When CrTi<sub>2</sub>V<sub>3</sub> (R-3m) is calculated with DFT (r2SCAN), the colour CIELAB (L*) is 83, the colour CIELAB (a*) is 0.00, the colour CIELAB (b*) is 3 and the colour CIELAB (C*) is 3.
When CrMg<sub>4</sub>Pd<sub>15</sub> (P4/mmm) is calculated with DFT (r2SCAN), the calculated band gap is 0.00 eV.
We ran r2SCAN+rVV10 on Ce<sub>2</sub>Cl<sub>2</sub>Ge (P-3m1) and found that its field gradient Vzz (Ge) is -0.86 ×10²¹ V/m², its field gradient's asymmetry (Ge) is 0.00, its quadrupole coupling size (Ge) is 4.07 MHz, its highest NQR line (Ge) is 0.678 MHz, its field gradient Vzz (Cl) is -1.42 ×10²¹ V/m² and its field gradient's asymmetry (Cl) is 0.00.
When Cu<sub>14</sub>O<sub>37</sub>Sc<sub>14</sub> (P1) is calculated with DFT (r2SCAN), the volume is 11.5 Å³/atom.
We ran DFT (r2SCAN) on Mg<sub>4</sub>MnPd<sub>15</sub> (P4/mmm) and found that its calculated band gap is 0.00 eV.
We ran r2SCAN+U on Cu<sub>3</sub>F<sub>12</sub>Na<sub>4</sub>Tl (Im-3) and found that its formation energy is -2.27 eV/atom.
When Pd3Ag4Au4 (Immm) is calculated with DFT (r2SCAN), the interband ε2 (3 eV) is 9.0 and the interband ε2 (5 eV) is 4.7.
When CuS<sub>2</sub>Sm (P2<sub>1</sub>/c) is calculated with DFT (r2SCAN), the formation energy is -1.62 eV/atom.